Calculated properties

Calculations on KO6Sn2Y (Fm-3m, No. 225) with DFT-PBEsol yield a G_VRH of 91.75 GPa, a modulus of elasticity (Hill average) of 232.9 GPa, a ΔE (vs. Amm2 phase) of 172.5 meV atom⁻¹, a Poisson's ratio (Voigt–Reuss–Hill average) of 0.269 and a polycrystalline P-wave velocity of 7.008 km/s.
With PET-OMat-S (machine-learned potential), we obtain for AgAuIn8Ni2 (P422, No. 89) a G_VRH of 13.81 GPa, a modulus of elasticity (Hill average) of 38.72 GPa, an elastic stiffness coefficient c11 of 92.62 GPa, an elastic stiffness coefficient c12 of 52.27 GPa, an elastic stiffness coefficient c13 of 51.18 GPa and an elastic stiffness coefficient c33 of 96.00 GPa.
Calculations on CrHI (P63/mmc, No. 194) with SevenNet-0 (machine-learned potential) yield a G_VRH of 21.22 GPa, a modulus of elasticity (Hill average) of 51.87 GPa, an elastic stiffness coefficient c11 of 88.79 GPa, an elastic stiffness coefficient c12 of 71.44 GPa, an elastic stiffness coefficient c13 of -44.75 GPa and an elastic stiffness coefficient c33 of 144.7 GPa.
Calculations on Ge3Pb (P3m1, No. 156) with PET-OMAD-S (machine-learned potential) yield a G_VRH of 18.38 GPa, a modulus of elasticity (Hill average) of 48.70 GPa, an elastic stiffness coefficient c11 of 73.69 GPa, an elastic stiffness coefficient c12 of 34.51 GPa, an elastic stiffness coefficient c13 of 25.83 GPa and an elastic stiffness coefficient c33 of 98.02 GPa.